{"compound": "SrF₂(111)", "system": "reaction Sr(TMEDA)* + 2 F* → Sr vacancy + SrF2(TMEDA)(g) (TMEDA = tetramethylethylenediamine) at a top Sr atom (originally bonded to 7 F), 1.29 nm² cell", "method": "rev-vdW-DF2//r2SCAN+rVV10", "remark": "not checked against measurements", "desorption energy of the etch product [eV]": 5.63}
{"compound": "hydrogenated amorphous silicon-carbon alloy (a-SiC:H) with 42 at.% H (model composition Si₄₀C₄₄H₆₀)", "system": "reaction Si-Si + HBr → Si-Br + H-Si of one molecule with one Si-Si bond, at one 2.39 Å bond picked as typical, with the attacked Si bonded to 1 H, 2 C and 1 Si, and the leaving Si to 2 C and 2 Si at angles of 95°, 115° and 130° to the bond, with the molecule beside it, before it reacts", "method": "r2SCAN+rVV10", "remark": "the glass is a bond-switching model", "distance from the attacked Si to the leaving Si [Å]": 2.38, "distance from the attacked Si to the molecule's Br [Å]": 4.36, "distance from the molecule's Br to the transferred H [Å]": 1.44, "distance from the leaving Si to the transferred H [Å]": 7.16}
{"compound": "Ca-doped tetragonal (P42/nmc) Hf₀.₂₅Zr₀.₇₅O₂ with Ca on 6.25% of cation sites and compensating vacancies on 3.12% of O sites", "system": "stress-free, one quasi-random Zr23Hf7Ca2O62 cell", "method": "PBEsol", "remark": "the same calculation in r2SCAN+rVV10 missed its lab check; the tetragonal cell is distorted, and is tetragonal only on average", "mean static permittivity (at fixed strain)": 35.7, "lowest principal static permittivity (at fixed strain)": 27.8, "middle principal static permittivity (at fixed strain)": 32.1, "highest principal static permittivity (at fixed strain)": 47.2}
{"compound": "surface-hydroxylated m-ZrO₂(-111) (4.5 OH_br/nm²)", "system": "surface Zr atom (bonded to 6 O, and to O of the adsorbate; 1.2 Å below the adsorbate-free surface's top heavy atom) beside the adsorbed product of the step (O)2Zr(NEtMe)2* + H2O → (O)2Zr(NEtMe)(OH)* + HNEtMe (earlier: Zr(NEtMe)4 binds at O-H and loses NEtMe as HNEtMe, then the grafted group loses NEtMe as HNEtMe to another O-H), coverage 0.75 per nm²", "method": "r2SCAN ΔSCF on r2SCAN+rVV10 geometries", "remark": "its lab check passed, but had no case like this; its calibration, in a metal, may not carry over; the product may have lower forms; less sure for a transition metal in a compound", "core-level Zr 3d5/2 binding energy (from the vacuum level of the adsorbate-free surface, calibrated to one measured line) [eV]": 186.40}
{"compound": "C diffusion along the Σ17 (410)[001] symmetric tilt grain boundary in fcc Ag", "method": "RPBE", "remark": "the same calculation in r2SCAN missed its lab check", "migration barrier of the interstitial C (along [001]) [eV]": 0.31, "migration barrier of the interstitial C (along [1-40]) [eV]": 0.82}
{"compound": "O vacancy near the interface of an amorphous HfO₂ layer on a WSe₂ monolayer", "system": "2.5 Å into the amorphous HfO2 from interface 1, at a site bonded to 3 Hf, Fermi level at the VBM of monolayer WSe2, against O2 molecules", "method": "r2SCAN+rVV10", "remark": "one site in one model; the defect moves or rebonds away from this site; a lower structure may be missing; not checked against measurements", "formation energy (charge +2) [eV]": 3.42}
{"compound": "the third transition state in the aqueous cleavage of the Si-Ge bond of SiH3-GeH3 (a cluster model of SiGe) by OH⁻ with N(CH3)4⁺", "system": "3 further explicit waters, etchant at 1 mol/L, its parts already together, associative path; at this point: H transfer", "method": "ωB97M-V/SMD//B3LYP-D4", "intrinsic atomic orbital charge on the central Si [e]": 0.99, "intrinsic atomic orbital charge on the leaving Ge [e]": -0.12}
{"compound": "CH3NC(CH)N adsorbed on Al/Cu-terminated θ-CuAl2(101)", "method": "rev-vdW-DF2", "shortest bond from adsorbate C to surface Al [Å]": 1.99, "shortest bond from adsorbate C to surface Cu [Å]": 2.13, "shortest bond from adsorbate N to surface Al [Å]": 1.89, "longest C-H bond length within the adsorbate [Å]": 1.10, "C-C bond length within the adsorbate [Å]": 1.41, "longest C-N bond length within the adsorbate [Å]": 1.45}
{"compound": "Cl-terminated Ge(001)-(2×1)", "system": "reaction GeCl2(g) + Cl* → GeCl3* (insertion in a surface bond) at a surface Ge atom, 2.56 nm² cell", "method": "transition-state theory on ωB97M-V//r2SCAN+rVV10 with a CCSD(T) cluster correction", "remark": "not checked against measurements", "log10 of the rate of crossing the barrier in s⁻¹ (from the gas at 1 Torr, per free site, 300 °C)": -3.0, "log10 of the rate of crossing the barrier in s⁻¹ (from the gas at 1 Torr, per free site, 400 °C)": -2.4, "log10 of the rate of crossing the barrier in s⁻¹ (from the gas at 1 Torr, per free site, 500 °C)": -1.9, "log10 of the rate constant of crossing the barrier in s⁻¹ (from the adsorbed state, 300 °C)": 5.7, "log10 of the rate constant of crossing the barrier in s⁻¹ (from the adsorbed state, 400 °C)": 6.6, "log10 of the rate constant of crossing the barrier in s⁻¹ (from the adsorbed state, 500 °C)": 7.3}
{"compound": "yttrium and phosphorus co-doped Hf₀.₅Zr₀.₅O₂, antipolar orthorhombic phase (Pbca), at 6.25% and 6.25% of cation sites, respectively", "system": "stress-free, one quasi-random Hf14Zr14Y2P2O64 cell", "method": "LDA", "remark": "not checked against measurements", "shortest edge of the pseudocubic cell [Å]": 5.016, "middle edge of the pseudocubic cell [Å]": 5.045, "longest edge of the pseudocubic cell [Å]": 5.183}
{"compound": "luzonite Ga₃AlAs₄", "space_group": "No. 215", "system": "Pb_Al center, an ordered alloy", "method": "r2SCAN with HSE06 band edges", "remark": "this method missed its lab check on levels", "zero phonon line (hole capture at charge 0) [eV]": 1.35, "relaxation energy (hole capture at charge 0) [eV]": 0.15, "mean phonon energy (hole capture at charge 0) [meV]": 23, "lower bound on the Huang Rhys factor (hole capture at charge 0)": 6.3, "classical barrier to nonradiative capture (hole capture at charge 0) [eV]": 2.46, "emission width at 300 K (hole capture at charge 0) [eV]": 0.21}
{"compound": "amorphous Ga-Zn-O with Ga:Zn = 5:1", "system": "H atom (neighbours Ga at 1.54 Å (which has 4 O); nearest O at 2.40 and 2.72 Å) at an O vacancy holding one H (charge -1; as H on metal; the missing O was bonded to 3 Ga; nearest metals Ga at 1.6 Å, Ga at 1.7 Å, Ga at 2.1 Å, Ga at 3.2 Å and Ga at 3.6 Å)", "method": "r2SCAN", "remark": "such values missed their lab check, which had only other elements; a learned potential made the glass; metals trap two of the electrons", "quadrupole coupling C_Q of ²H [MHz]": 0.078, "field-gradient asymmetry η": 0.08}
{"compound": "reaction Ir(EtCp)(CO)2* → Ir(EtCp)(CO)* + CO* on Ir(111) precovered with 1.9 (EtCp) per nm²", "system": "1.61 nm² cell", "method": "harmonic transition-state theory on rev-vdW-DF2", "remark": "this method missed its lab check on clean surfaces' barriers; may be too fast, as any rise to the separated fragments isn't counted", "log10 of the reaction probability per collision from the gas (300 °C, if the layer doesn't block it)": 0.0}
{"compound": "amorphous mixed oxide of indium, gallium and zinc in the atomic proportions 3:2:1", "system": "O atom (neighbours In at 2.01 Å (which has 5 O), In at 2.11 Å (5 O), In at 2.19 Å (5 O); 2.63 Å from the defect) at an O vacancy (charge +2; the missing O was bonded to 3 In and 1 Ga; nearest metals In at 2.3 Å, In at 2.4 Å, Ga at 2.4 Å, In at 2.5 Å and Ga at 3.7 Å)", "method": "r2SCAN", "remark": "such values missed their lab check; a learned potential made the glass", "quadrupole coupling C_Q of ¹⁷O [MHz]": -4.00, "field-gradient asymmetry η": 0.84}
{"compound": "anti-aligned MgCl₂ bilayer in the AbC AcB registry", "system": "sites lettered from the bottom, anions in capitals", "method": "rev-vdW-DF2 with spin-orbit coupling", "remark": "not checked against measurements", "valence band maximum relative to the vacuum above (at 0.21 of the way from Γ to K) [eV]": -8.304, "share of the valence band maximum on layer 1 from the bottom [%]": 49, "share of the valence band maximum on layer 2 from the bottom [%]": 51, "conduction band minimum relative to the vacuum above (at Γ) [eV]": -2.563, "share of the conduction band minimum on layer 1 from the bottom [%]": 51, "share of the conduction band minimum on layer 2 from the bottom [%]": 49}
{"compound": "bilayer of H-WSeTe (Se-W-Te from the bottom) in AbA CbC stacking", "system": "sites lettered from the bottom, anions in capitals", "method": "r2SCAN+rVV10", "interlayer spacing between the facing atomic planes [Å]": 3.539, "interlayer shear mode of rigid layers [cm-1]": 8.6, "interlayer breathing mode of rigid layers [cm-1]": 21.4}
{"compound": "HF-mediated Ga–N bond scission in the GaN model cluster Ga(OH)F(H₂O)-NHGa(OH)₂(H₂O) in water", "system": "3 further explicit waters, etchant at 1 mol/L, a path on which the metal first binds the new group", "method": "ωB97M-V/C-PCM//B3LYP-D4", "remark": "this method missed its lab check; the metal has fewer neighbors than in many solids, so may react far more easily than its film; the metal may hold too few waters; ωB97M-V's barriers on metals are below measured ones; forms with a further bridge, which can be much lower, were left out", "Gibbs energy barrier at 25 °C (largest rise from the reactants or any minimum reached first) [kJ/mol]": 64.0, "log10 of the Eyring rate per bond in s⁻¹ (25 °C, 1 mol/L of etchant)": 1.6}
{"compound": "glassy Ta₃N₅", "system": "one Ar atom, at one cell's bottleneck, in a ring of 5 Ta and 5 N atoms, centred 1.78 Å from the nearest atom of the undisturbed glass, closest contact Ar to N 2.44 Å", "method": "PBE0-D3(BJ) on r2SCAN+rVV10 geometries", "remark": "not checked against measurements; a learned potential made the glass; bonds of the glass change; a lower path may be missing; counted from a lower form of the glass", "barrier to diffusion (highest point of the easiest path through the glass, relative to the lowest site) [eV]": 4.12}
{"compound": "interstitial O near the interface of monoclinic HfO2(001) on amorphous SiO2", "system": "6.3 Å into the monoclinic HfO2 from interface 1, bonded to 3 Hf + 1 O at charge +2, bonded to 3 Hf at charge -2", "method": "HSE06", "remark": "one site in one model; a metastable level; the defect moves or rebonds away from this site; its depth differs with its charge; this method missed its lab check", "transition level above valence band of monoclinic HfO2 (-1/-2) [eV]": 1.96, "transition level below conduction band of monoclinic HfO2 (-1/-2) [eV]": 3.72, "transition level above valence band of amorphous SiO2 (-1/-2) [eV]": 2.53, "transition level below conduction band of amorphous SiO2 (-1/-2) [eV]": 4.95}
{"compound": "Pd diffusion in bulk Cu", "method": "PBEsol", "remark": "the same calculation in r2SCAN missed its lab check", "energy of the substitutional Pd above the most stable state of Pd there [eV]": 0.00, "energy of the pair of substitutional Pd and a vacancy on Cu sites above the most stable state of Pd there [eV]": 1.23}
{"compound": "low-cristobalite SiO₂(101) (single-silanol coverage: 4.9 nm⁻²)", "system": "band of the O-H stretch of OH bonded to Hf (the highest in wavenumber of 3 such; one mode per cell) at the reacting site before the step Hf-O-H* + SiH(NMe2)3 → Hf-O-SiH(NMe2)2* + HNMe2 (earlier: HfCl4 binds at O-H and loses Cl as HCl, then H2O replaces the grafted group's Cl with OH, releasing HCl (three times)), 1.6 nm² cell", "method": "r2SCAN+rVV10", "mean length of the stretching bonds [Å]": 0.954, "Cartesian force constant between the bond's two atoms (along the bond) [eV/Å²]": 53.3}
{"compound": "Ge+Ce co-substituted Hf₀.₅Zr₀.₅O₂ with the tetragonal P42/nmc structure (cation-site fractions: 6.25% Ge, 6.25% Ce)", "system": "stress-free, one quasi-random Hf14Zr14Ge2Ce2O64 cell", "method": "r2SCAN+rVV10", "mean Bader charge of Ge [e]": 2.48, "mean Bader charge of Hf [e]": 2.74, "mean Bader charge of Zr [e]": 2.70, "mean Bader charge of Ce [e]": 2.43, "mean Bader charge of O [e]": -1.34}
{"compound": "product complex of the gas-phase ligand exchange MoO2(acac)2 + BCl3 → MoO2(acac)Cl + BCl2OC(CH3)(CHC(CH3)(O))", "system": "singlet; acac: acetylacetonate", "method": "r2SCAN-D4//ωB97X-D3(BJ)", "remark": "not checked against measurements", "enthalpy at 298 K relative to the separated reactants [kJ/mol]": -134.7}
{"compound": "a-InGaZnO₄ with 6.9 surface OH sites per nm²", "system": "band of the antisymmetric deformation of CH3 bonded to Al (4 modes per cell) at the reacting site after the step O-H* + AlMe3 → O-AlMe2* + CH4, 1.2 nm² cell", "method": "r2SCAN+rVV10", "remark": "such values missed their lab check in r2SCAN+rVV10; one small patch, and a learned potential made the glass; the product may have lower forms", "harmonic wavenumber of the band's lowest mode [cm-1]": 1433, "harmonic wavenumber of the band's highest mode [cm-1]": 1459}
{"compound": "amorphous Ga-Zn oxide (Ga:Zn = 1:5)", "system": "O atom (bonded to 4 Zn at 1.91 to 1.99 Å), defect-free, quenched sample 5", "method": "r2SCAN", "remark": "such values missed their lab check; a learned potential made the glass", "quadrupole coupling C_Q of ¹⁷O [MHz]": -2.56, "field-gradient asymmetry η": 0.82}
{"compound": "one Re adatom on free-standing monolayer h-BN with a four-atom hole (one N and its three neighbours) whose 6 rim atoms each carry one H", "system": "at the transition state for passing through", "method": "r2SCAN+rVV10", "deformation energy of the sheet [eV]": 1.93}
{"compound": "reaction NbHCp2* → NbCp2* + H* on Si-terminated NbSi2(10-12)", "method": "harmonic transition-state theory on RPBE//rev-vdW-DF2", "remark": "an adsorbate's ring lies on the surface, and has nearly left its metal; the surface itself rearranges; the barrier may be far too high, as the path may not begin at the reactant's lowest pose", "log10 of the backward rate constant in s⁻¹ (300 °C, per site at unit coverages)": 5.8}
{"compound": "transition state of the gas-phase reaction Hf(MeCp)2(CH3)2 + cyclo[NHSiH2NHSiH2] → Hf(NHSiH2NHSiH2(cyclo[C(CH3)CHCHCHCH]))(MeCp)(CH3)2", "system": "singlet path; second reactant: a molecular model of a silazane ring of two Si; surface modeled: silicon nitride", "method": "ωB97X-D3(BJ)", "magnitude of the imaginary frequency [cm-1]": 122, "total Hirshfeld charge on the first reactant's atoms [e]": 0.17}
{"compound": "amorphous In-Zn-O with In:Zn = 5:1", "system": "102 O atoms, defect-free, quenched sample 5", "method": "HSE06 on r2SCAN geometries", "remark": "such values missed their lab check; a learned potential made the glass", "mean size of the quadrupole coupling C_Q of ¹⁷O (over all) [MHz]": 3.09, "mean size of the quadrupole coupling C_Q of ¹⁷O (over the 28 bonded to 3 metals) [MHz]": 4.74, "mean size of the quadrupole coupling C_Q of ¹⁷O (over the 73 bonded to 4 metals) [MHz]": 2.48}
{"compound": "gaseous AgC10H19N2 in the saturated vapor over solid Ag2(C10H19N2)2 (C10H19N2 has SMILES CC(C)(C)N=C1CCC(C)(C)[N-]1)", "system": "molecular crystal, space group P21/c, 2 formula units per primitive cell", "method": "rev-vdW-DF2", "remark": "this method missed its lab check on differences between like compounds; melting and decomposition are ignored; this method overstates metal-organics' vapor pressures, on average over tenfold; a very soft mode may overstate the entropy and pressure; this functional's sublimation energies depend on the pseudopotentials", "mole fraction (at the temperature where the vapor pressure is 1 Torr)": 1.9e-10}
{"compound": "4H-silicon carbide", "system": "vanadium dopant on a Si site, 4H polytype, charge 0, spin 1/2, on the quasi-cubic site of Si, about Cs symmetry, nucleus: C with 3 Si at 1.87 to 1.88 Å and 1 V at 1.99 Å, 1.99 Å from the atom with the most spin", "method": "r2SCAN on HSE06 geometries", "net spin on the atom (in its Voronoi cell) [electrons]": -0.007}
{"compound": "ditungsten carbide", "space_group": "No. 162", "system": "In_W center", "method": "r2SCAN", "Bader charge of In [e]": 0.84, "magnetic moment of In [μB]": 0, "relaxation volume [Å³]": 5.0, "shortest In-C distance [Å]": 2.25, "shortest In-W distance [Å]": 2.85}